Computed values

compound & space group & system & functional & remark & formation enthalpy [eV atom⁻¹] & measured \\
\hline
tetragonal Sr$_{2}$ZrSnO$_{6}$ & I4/m, #87 & - & r²SCAN & - & -3.1 & - \\
In2TaSbO8 & Cm & - & GGA-PBE & - & -1.7 & - \\
monoclinic In$_{2}$Ga$_{3}$AlSb$_{2}$As$_{4}$ & Cm, #8 & - & r2SCAN+rVV10 & doubtful: it includes the strain energy of another functional's geometry & -0.3 & - \\
Hf$_{3}$ZrSe$_{8}$ & - & 2D form & r²SCAN & - & -1.6 & - \\
monoclinic NaLiY$_{2}$S$_{4}$ & C2/m, #12 & - & GGA-PBEsol & - & -1.9 & - \\
orthorhombic GeSc$_{2}$Se$_{3}$S & Imm2, #44 & - & LDA & doubtful: it includes the strain energy of another functional's geometry & -1.3 & - \\
rhombohedral MgHgSe$_{2}$ & R3m, #160 & - & r²SCAN & - & -0.8 & - \\
trigonal Mg$_{3}$ZnCd$_{2}$Te$_{6}$ & P31m, #157 & - & GGA-PBEsol & - & -0.6 & - \\
orthorhombic CoCrS$_{2}$Br$_{2}$ & Pmm2, #25 & - & rev-vdW-DF2 & - & -0.7 & - \\
beta-brass (CuZn) & Pm-3m & - & r²SCAN & doubtful: it includes the strain energy of another functional's geometry & -0.1 & formation enthalpy -23.45 kJ/mol (β′, 298 K) \\
rhombohedral zinc germanium dinitride (ZnGeN$_{2}$) & R3m, #160 & - & LDA & doubtful: it includes the strain energy of another functional's geometry & -0.3 & - \\
NbP2O7 & Pa-3 & - & GGA-PBEsol & - & -2.4 & - \\
monoclinic TaNbSe$_{5}$ & P2/m, #10 & - & r²SCAN & doubtful: it includes the strain energy of another functional's geometry & -0.5 & - \\
tetragonal Cd$_{5}$Se$_{4}$Te & I-4m2, #119 & - & MACE-MPA-0 (machine-learned potential) & - & -0.6 & - \\
rhombohedral CdCrSe$_{2}$ & R3m, #160 & - & PET-OMat-S (machine-learned potential) & - & -0.4 & - \\
beta-TaNO & P2$_{1}$/c, #14 & - & BLYP & doubtful: it includes the strain energy of another functional's geometry & -1.9 & - \\
triclinic Na$_{2}$ZrSe$_{3}$ & P-1, #2 & - & MACE-MPA-0 (machine-learned potential) & - & -1.3 & - \\
Ti3SnS8 & P-3m1 & sheet, 1 layer & r2SCAN+rVV10 & - & -1.2 & - \\
trigonal Hf$_{2}$TiNb$_{3}$N$_{6}$ & P3m1, #156 & - & r²SCAN & - & -1.6 & - \\
trigonal MgZnTe$_{2}$ & P3m1, #156 & - & PET-OMat-S (machine-learned potential) & - & -0.7 & - \\
monoclinic CdZn$_{6}$O$_{7}$ & C2/m, #12 & - & LDA & doubtful: it includes the strain energy of another functional's geometry & -1.5 & - \\
tetragonal Th$_{2}$Zn & I4/mcm, #140 & - & TPSS & doubtful: it includes the strain energy of another functional's geometry & -0.2 & - \\
2H-tungsten telluride & - & - & GGA-PBE & doubtful: it includes the strain energy of another functional's geometry & 0.0 & WTe2 (Pmn21): formation enthalpy -38 kJ/mol (single crystal, 298.15 K, fluorine combustion calorimetry) \\
monoclinic Mn$_{3}$CoB$_{4}$ & Pm, #6 & - & SevenNet-0 (machine-learned potential) & - & -0.4 & - \\
monoclinic SnGe$_{2}$O$_{6}$ & C2/c, #15 & - & SevenNet-0 (machine-learned potential) & - & -1.6 & - \\
orthorhombic Li$_{2}$AgAlN$_{2}$ & Pmn2$_{1}$, #31 & - & LDA & doubtful: it includes the strain energy of another functional's geometry & -0.7 & - \\
tetragonal HfZrN$_{2}$ & P4/mmm, #123 & - & PET-MAD-S 1.6 (machine-learned potential) & - & -1.9 & - \\
tetragonal LaSi$_{2}$TaO$_{8}$ & I-4m2, #119 & - & SevenNet-0 (machine-learned potential) & - & -2.9 & - \\
tetragonal HfTi$_{2}$N$_{3}$ & I4/mmm, #139 & - & GGA-PBEsol & - & -1.9 & - \\
monoclinic HfIr$_{3}$CoRh$_{2}$As$_{4}$ & Pm, #6 & - & GGA-PBE & - & -0.3 & - \\
La4N3H3 & P2/m & - & GGA-PBE & doubtful: it includes the strain energy of another functional's geometry & -1.1 & - \\
orthorhombic Sn$_{4}$SiGe$_{3}$O$_{16}$ & Pmm2, #25 & - & GGA-PBE & - & -1.7 & - \\